formula  space group  method  result
Cs2KLaBr6  P21/c  r²SCAN+rVV10  electric field gradient Vzz at Cs -2.11 ×10²¹ V/m²; asymmetry parameter of the electric field gradient at Cs 0.79; unsigned quadrupole coupling constant (QCC) of Cs 0.175 MHz; highest Cs NQR frequency 0.035 MHz; electric field gradient Vzz at K 0.47 ×10²¹ V/m²; asymmetry parameter of the electric field gradient at K 0.53
P4ON6  Pnnm  r2SCAN meta-GGA  electric field gradient Vzz at O 16.1 ×10²¹ V/m²; asymmetry parameter of the electric field gradient at O 0.11; unsigned quadrupole coupling constant (QCC) of O 9.97 MHz; highest O NQR frequency 2.98 MHz
La₂Sc  P6̄2m, hexagonal  r2SCAN meta-GGA  average La Bader charge 0.07 e; average Sc Bader charge -0.14 e
ordered MnI₂.₅Br₀.₅  Pm, monoclinic  r²SCAN+U+rVV10  Mn spin moment magnitude (with SOC) 4.43 μ_B
Ca3BiP  C2/m  r²SCAN+rVV10 shifted to the HSE06 gap  nb(589 nm) 4.00; refractive index at 589 nm nearly normal to the bc plane 4.08; principal refractive index at 589 nm (axis inclined 7° to c) 4.22
Hf₂IrAl₈  P4/mmm, tetragonal  r2SCAN meta-GGA  Fermi-level DOS including spin-orbit effects 0.33 per eV per atom; atomisation energy per atom including spin-orbit effects 4.83 eV atom⁻¹
CaGe₂NbO₇  C2, monoclinic  r2SCAN meta-GGA  mean Bader basin volume V_Bader of Ca 12.2 Å3; mean Bader basin volume V_Bader of Ge 7.8 Å3; mean Bader basin volume V_Bader of Nb 10.8 Å3; mean Bader basin volume V_Bader of O 15.1 Å3
Ti₄CoGa₃  P4/mmm, tetragonal  r2SCAN meta-GGA  DOS at EF 0.64 per eV per atom
TbPaMoO₆  P4₂nm, tetragonal  r2SCAN meta-GGA  absolute local spin moment on Mo with SOC included and 4f moments omitted 1.03 μ_B; net spin magnetic moment with spin-orbit coupling, excluding 4f moments 1.99 μB per formula unit
C12H10Li2O6  C2/c  r²SCAN+rVV10 shifted to the HSE06 gap  absorption threshold for vertical transitions at α = 1 μm⁻¹ 3.14 eV; theoretical offset of the absorption onset above the band gap 0.00 eV; absorption threshold for vertical transitions at α = 10 μm⁻¹ 3.53 eV; direct contribution to the absorption coefficient at 589 nm 0.00 per μm; theoretical maximum power conversion efficiency of a 0.5 μm thick solar cell from direct absorption 3.0 %
Sr3CaPo4  Cmmm  r²SCAN+rVV10  dNN(Ca–Po) 3.31 Å; dNN(Sr–Po) 3.37 Å
Ag₂Au₃Al₂  C2/m, monoclinic  r2SCAN meta-GGA  mean Bader basin volume V_Bader of Ag 19.1 Å3; mean Bader basin volume V_Bader of Au 22.8 Å3; mean Bader basin volume V_Bader of Al 7.6 Å3